DFT results

reaction Mo(CH2CHCH2)Cp(CO)2* + O* → Mo(cyclo[CCHCHCHCH])(CH2CHCH2)(CO)2* + OH* on Mo(111) | harmonic transition-state theory on r2SCAN+rVV10//rev-vdW-DF2 (remark: the same calculation in rev-vdW-DF2 missed its lab check on barriers) | lg(k$_{rev}$/s⁻¹) at 300 °C, site-normalised, unit coverages: 4.3
SiH(CH$_3$)$_3$* dissociation to Si(CH$_3$)$_3$* + H* at the (0001) surface of ruthenium | harmonic transition-state theory on RPBE//rev-vdW-DF2 (remark: it probably has a faster way to split; the saddle is mainly another motion than the bond's breaking) | lg(k$_{rev}$/s⁻¹) at 300 °C, site-normalised, unit coverages: 7.5 | log10 of the reactive sticking coefficient at 300 °C: -5.7
the reaction SiH2Cl2* → SiH2Cl* + Cl* on Rh(111) | harmonic transition-state theory on rev-vdW-DF2 (remark: this method missed its lab check on barriers; it probably has a faster way to split; only an estimate, as no saddle converged; a reactant or product has no intact minimum) | lg(k$_{rev}$/s⁻¹) at 300 °C, site-normalised, unit coverages: -0.9
surface reaction HI(ads) → H(ads) + I(ads) on tetragonal MoSi$_2$(112) (Si-terminated, O precoverage 14.5 nm⁻²), supercell area of 1.24 nm² | harmonic transition-state theory on r2SCAN+rVV10//rev-vdW-DF2 (remark: the same calculation in rev-vdW-DF2 missed its lab check on clean surfaces' barriers; the surface itself rearranges; the layer has a lower arrangement that the search missed; may include a further rebuilding of the surface; the products may have a lower form, or attract) | lg(k$_{rev}$/s⁻¹) at 300 °C, site-normalised, unit coverages: -0.1